At the RPA@r²SCAN level, Sr2HFCl2 in P-4m2 shows a ΔH<sub>f</sub> of -2.69 eV atom⁻¹. According to r²SCAN, Ca1 O3 Pd1 in P6<sub>3</sub>22 has a ΔH<sub>f</sub> of -1.68 eV atom⁻¹.